DFT results

crystal & space group & case & functional & remark & result \\
\hline
Pd5Ag2Te & I4mm & +2.4% uniaxial strain along [001] & optB88-vdW & - & density of states within about 0.2 eV of the Fermi level 0.493 states/eV per atom \\
cubic AlFe2Re & No. 216 & - & GGA-PBEsol & - & density of states within about 0.2 eV of the Fermi level 0.914 states/eV per atom; mean Fermi velocity 2.131 10⁵ m/s; spin polarisation near the Fermi level -9.13 %; shear modulus (Hill average) 82.70 GPa; Young's modulus (Hill average) 221.2 GPa; elastic constant C11 274.6 GPa \\
monoclinic ordered SnS0.75Te0.25 & No. 12 & keeping the Ge4S3Te lattice & GGA-PBEsol & - & density of states within about 0.2 eV of the Fermi level 0.074 states/eV per atom \\
tetragonal ScYSe & No. 129 & (001)-plane biaxial strain: +1.6% & OFR2 & - & density of states within about 0.2 eV of the Fermi level 0.838 states/eV per atom \\
trigonal AgCo & No. 156 & keeping the CoCu lattice & TM & - & density of states within about 0.2 eV of the Fermi level 0.493 states/eV per atom; mean Fermi velocity 5.208 10⁵ m/s; spin polarisation near the Fermi level -45.92 %; largest spin moment on one atom 1.594 μB \\
cubic NbMnBa2O6 & No. 225 & - & TM & not the ground state & density of states within about 0.2 eV of the Fermi level 0.184 states/eV per atom; spin polarisation near the Fermi level 98.84 %; largest spin moment on one atom 3.642 μB \\
NbPt2Se3Te3 & Cm & at 4 GPa & optB88-vdW & doubtful: the average over energy may be far from the value at the Fermi level itself, and can even change the other way & density of states within about 0.2 eV of the Fermi level 0.516 states/eV per atom \\
rhombohedral Cu5PtCo & No. 160 & (0001)-plane biaxial strain: -2.4% & r²SCAN & - & density of states within about 0.2 eV of the Fermi level 0.387 states/eV per atom; spin polarisation near the Fermi level -25.26 %; largest spin moment on one atom 1.952 μB; mean in-plane stress, positive in tension -11.34 GPa \\
rhombohedral RuMn3Hf2 & No. 166 & - & GAM & - & density of states within about 0.2 eV of the Fermi level 0.679 states/eV per atom; spin polarisation near the Fermi level 35.82 %; largest spin moment on one atom 2.044 μB \\
CoCu2 & P-3m1 & - & r²SCAN & - & density of states within about 0.2 eV of the Fermi level 0.544 states/eV per atom; mean Fermi velocity 5.332 10⁵ m/s; spin polarisation near the Fermi level -49.47 %; largest spin moment on one atom 1.871 μB \\
tetragonal CuNi4Pt3 & No. 139 & under an applied pressure of 10 GPa & HSE & - & density of states within about 0.2 eV of the Fermi level 0.393 states/eV per atom; spin polarisation near the Fermi level -40.82 %; largest spin moment on one atom 0.938 μB \\
tetragonal WNa3O4 & No. 121 & - & r²SCAN & - & density of states within about 0.2 eV of the Fermi level 0.455 states/eV per atom \\